- chalcopyrite SnCdP2 in I-42d, substitutional rhenium on the cadmium site, 1 of 10 replaced: LDA (remark: doubtful: it includes the strain energy of another functional's geometry) substitutional energy 1.7 eV
- InAs, substitutional antimony on the indium site, 1 of 16 replaced: PET-OMat-S (machine-learned potential) substitutional energy 1.3 eV
- monoclinic Al5In2P2As5 in Cm, substitutional lead on the indium site (next to 4 As), 1 of 6 replaced: LDA (remark: doubtful: it includes the strain energy of another functional's geometry) substitutional energy 1.5 eV
- tetragonal GaNi5As in P4/mmm, substitutional cobalt on the arsenic site, 1 of 4 replaced: r²SCAN substitutional energy 2.8 eV
- monoclinic FeCaSbO5 in C2/c, substitutional manganese on the iron site, 1 of 4 replaced: r²SCAN+rVV10 substitutional energy -0.5 eV
- tetragonal Ga2AgSe4 in P-42m, substitutional manganese on the silver site, 1 of 4 replaced: PET-OMat-S (machine-learned potential) substitutional energy -1.0 eV
- Zr5P2Se4 in C2/m, Pb substituting for Zr (site 1 of 3), 1 in 15: rVV10 substitutional energy 2.9 eV
- rhombohedral Sb in R-3m, Mg substituting for Sb, 1 in 32: vdW-DF-C09 (remark: doubtful: it includes the strain energy of another functional's geometry) substitutional energy 0.0 eV